{"formula": "monoclinic Ge30Sb7", "sg": "P2/m", "xc": "r2SCAN+rVV10", "G [GPa]": 33, "Young's modulus [GPa]": 82}
{"formula": "Sr3SnNb8O24", "sg": "P1", "xc": "DFT (r2SCAN)", "G [GPa]": 58, "Young's modulus [GPa]": 147}
{"formula": "C4S6", "sg": "P21/c", "xc": "r2SCAN+rVV10", "G [GPa]": 7, "Young's modulus [GPa]": 18}
{"formula": "tetragonal Hf2Ni", "sg": "I4/mcm", "xc": "DFT (r2SCAN)", "G [GPa]": 24, "Young's modulus [GPa]": 68}